Calculations on a neutral Ni vacancy (4-fold site) in SrNi2Sb2 in P4/nmm (30-atom cell, from the pure elements) with PET-OMat-S (machine-learned potential) yield a formation enthalpy of 0.26 eV. With mBEEF, we obtain for CaScSe$_{2}$ in No. 166 a DOS within ~0.2 eV of E$_{F}$ of 0.491 states/eV per atom and an average Fermi velocity of 4.549 10⁵ m/s. With PBEsol, we obtain for a Hf$_{2}$Zr$_{2}$CN(100) slab in No. 65 (7.5 Å film) a γ$_{surf}$ of 2.25 J/m^2. With HSE06, we obtain for iodine at the bromine position in a sheet of YFBr$_{2}$ (1 in 18) a conduction band minimum below the vacuum level of 3.27 eV. Calculations on neutral interstitial bismuth in Zr$_{6}$BiSb in No. 200 (32-atom cell, from the pure elements) with rVV10 (remark: doubtful: it includes the strain energy of another functional's geometry) yield a formation enthalpy of 3.70 eV. With PET-OMat-S (machine-learned potential), we obtain for Li$_{2}$CaBr$_{4}$ in No. 12 an isotropic shear modulus μ (Hill approximation) of 7.63 GPa, a polycrystalline Young's modulus (Hill) of 19.73 GPa, a Voigt-Reuss-Hill Poisson ratio ν$_{VRH}$ of 0.294, an aggregate compressional wave velocity V$_{P}$ of 2.979 km s⁻¹, a polycrystalline transverse sound velocity of 1.611 km s⁻¹ and a Debye temperature from elastic constants of 171.9 K. Calculations on strontium at the yttrium position in YAgCu in No. 107 (1 in 9) with PBEsol yield a DOS within ~0.4 eV of E$_{F}$ of 0.417 states/eV per atom. Calculations on an Y$_{4}$RuCu$_{2}$Zn(11$\bar{2}$0) slab in No. 166 (9.7 Å film) with r²SCAN+D3(BJ) (remark: doubtful: it includes the strain energy of another functional's geometry) yield a γ$_{surf}$ of 1.41 J/m^2. Calculations on CuInSn$_{2}$ in No. 123 with vdW-DF3-opt1 (remark: doubtful: it includes the strain energy of another functional's geometry) yield a formation energy of 0.07 eV atom⁻¹. With r²SCAN+D3(BJ)-ATM, we obtain for a neutral C interstitial in Ta2W3C5 in P-6m2 (40-atom cell) a DOS within ~0.4 eV of E$_{F}$ of 0.305 states/eV per atom. With r²SCAN+SOC, we obtain for a La$_{3}$RhIn$_{3}$Sn$_{2}$(10$\bar{1}$0) slab in No. 189 (19.9 Å film) a workfunction of 3.20 eV. Calculations on L21 TiFe$_{2}$Ga with PBEsol yield a DOS within ~0.2 eV of E$_{F}$ of 0.879 states/eV per atom, an average Fermi velocity of 1.971 10⁵ m/s, a spin polarization near E$_{F}$ of -79.13 % and a highest spin magnetic moment among all atomic sites of 0.571 μ_B.